According to harmonic transition-state theory on RPBE//rev-vdW-DF2, the reaction cyclo[CH(O)CHCHCHCH]* → (Cp)* + O* on Ru(10-15) has a log10 k_f(200 °C) in s⁻¹ of 8.7, a log10 k_f(300 °C) in s⁻¹ of 9.4, a log10 k_f(400 °C) in s⁻¹ of 9.9 and a log10 of the reverse rate constant in s⁻¹ at 300 °C, per site at unit coverages of -3.8.